Task: estimate the DFT (PBEsol) result for Fr5CuO2S (P4/mmm).
Answer: computed band gap 0.39 eV

Task: estimate the RPA@r2SCAN result for Zr2CN4 (P-3m1).
Answer: E_form -1.10 eV per atom